With DFT-PBE, we obtain for an isolated sheet of S4 Sn1 Zr1 a lattice constant a of 3.675 Å, a lattice constant b of 6.467 Å and a height between the outermost atoms of 2.929 Å.
With DFT-PBE, we obtain for a (010) thin film of Mg1 O3 Zn2 (~15 Å thick ({110} of the parent cubic lattice), outermost Zn replaced by Cu) a magnetic moment of 0.10 μB per atom.
With MEAM (force field), we obtain for the (010) surface plane of Ni3 Pd1 [P2_1/m, no. 11] (5.4 Å thick) a surface energy of 1.85 J/m².
Calculations on Cu substituting for Zn (site 7 of 7) in MgZn7O8 [Pm] (7.14% Cu) with DFT-PBEsol yield a net spin moment of the cell of 0.998 μB and a largest spin moment on one atom of 0.548 μB.
Calculations on a neutral arsenic monovacancy in zincblende InAs [F-43m, no. 216] (In-rich case, periodic cell with 32 atoms) with MACE-MPA-0 (machine-learned potential) yield a formation energy of 1.29 eV.
Calculations on the (10-10) surface plane of Ag1 Ni1 [R-3m, no. 166] (5.4 Å thick) with DFT-PBEsol yield a work function of 4.71 eV.
Measurements on the (110) surface of InP (F-43m) find an electron affinity of 4.38 eV (single crystal, (110) face, photoelectric threshold minus gap). With HSE06@PBE, we obtain for the (110) surface plane of ZB InP (4.2 Å thick) an electron affinity of 3.35 eV.
With DFT-PBEsol, we obtain for Ga2 S1 Se2 Te1 Tl2 [Fmm2, no. 42] (remark: doubtful: the gap is so narrow that the bands may be inverted) an electron effective mass of 0.30 electron masses.
Calculations on a neutral gold monovacancy in pyrite-type AuSb2 (24-atom supercell) with DFT-PBEsol yield a density of states within about 0.4 eV of the Fermi level of 0.471 states/eV per atom.
With DFT (LDA), we obtain for cobalt substituting for lithium in In1 Li1 O1 [P4/mmm, no. 123] (25% Co doping) (remark: doubtful) a density of states within about 0.4 eV of the Fermi level of 0.442 states/eV per atom and a spin polarisation near the Fermi level of -53.39 %.
Calculations on the (110) surface plane of Ag1 In1 Na1 Y1 [P4mm, no. 99] (7.7 Å thick) with DFT-r2SCAN yield a work function of 3.37 eV.
With DFT-PBEsol, we obtain for ordered W0.5Mo0.5Te2 [Pmma, no. 51] a theoretical smallest direct gap of 0.792 eV.